Simulation summary

α-cristobalite SiO2(101) with 4.9 single silanols per nm², C atom (in C3H7O2V; bonded to 3 H and C; one of 2 alike) of the adsorbed product of the step O-VO(OiPr)2* + H → O-VO(OiPr)* + iPrOH (earlier: VO(OiPr)3 binds at O-H and loses OiPr as iPrOH), coverage 0.61 per nm² / r²SCAN+rVV10 (remark: the product may have lower forms) / C-H bond distance 1.09 angstrom / C-C bond distance 1.52 angstrom / height above the topmost non-hydrogen atom of the adsorbate-free surface 3.4 angstrom